Calculated properties

one-shot HSE06 on r2SCAN+rVV10 orbitals and geometries run on a free-standing (111) film of 6 cation layers cut from monoclinic (P21/c) Hf0.5Zr0.5O2, Hf and Zr in alternate planes, bare, doped with 2 N for O and 1 O vacancy per 49 Å² cell, dopants in the middle layers (remark: not checked against measurements; the k-mesh can miss a band edge) finished: ionization potential (IP) at the face with the higher vacuum level = 7.63 eV, ionization energy of the surface with the lower vacuum level = 7.61 eV, electron affinity (E_vac − E_C), higher-E_vac face = 2.93 eV, electron affinity E_ea of the termination with the lower vacuum energy = 2.91 eV, calculated energy gap (counting any surface states) = 4.69 eV
one-shot HSE06 on r2SCAN+rVV10 orbitals and geometries run on t-HfO2 (112) slab in vacuum (P42/nmc, 8 cation layers), indexed on a 3.6 × 3.6 × 5.2 Å cell, with 1 H2O taken up on each face per 36 Å² cell (remark: this method missed its lab check; it may have no barrier to the lower form; sensitive to the arrangement of H; only metastable; the k-mesh can miss a band edge) finished: IE from the bulk valence band edge (two-face mean) = 8.54 eV